Computed values

Q: What does PET-OMat-S (machine-learned potential) give for CsCd₂ (Imma) (remark: without LO-TO splitting)?
A: The maximum zone-center phonon frequency (no LO-TO splitting) is 77 cm-1.

Task: estimate the PET-OMat-S (machine-learned potential) result for c-Zr₃N₄ (+1% equibiaxial strain in (110)).
Answer: strain energy 2.424 meV per atom and direction-averaged in-plane stress σip (positive for tension) 3.403 GPa